Calculated properties

Crystal  Case  Theory  out-of-plane translational kinetic energy of the WF₂ group at time 16.32 fs [eV]  out-of-plane translational kinetic energy of the WF₂ group at time 33.66 fs [eV]  out-of-plane translational kinetic energy of the WF₂ group at time 54.76 fs [eV]  out-of-plane translational kinetic energy of the WF₂ group at time 79.75 fs [eV]  out-of-plane translational kinetic energy of the WF₂ group at time 108.87 fs [eV]  out-of-plane translational kinetic energy of the WF₂ group at time 141.99 fs [eV]
clean W(110) + 7.1 F/nm²  recoil ejection of WF2 from the surface, kick along the outward normal to the group WF2 as a whole with ligands that it shared with its neighbours, which has 10 W-W and 3 F-W bonds to the surface and whose W lies 1.55 Å below the highest atom, 0.85 nm² cell at 0 K, one trajectory after a recoil of 12.25 eV  r²SCAN molecular dynamics  10.46  7.99  5.98  4.15  2.54  2.13